When gaseous Cr(CO)5(SMe2)⁻ (doublet, in loosely held pieces, anion of: pentacarbonyl(dimethyl sulfide)chromium) is calculated with ωB97X-D3(BJ), the Cr-C distance (min.) is 1.816 Å and the Cr–S interatomic distance is 5.026 Å.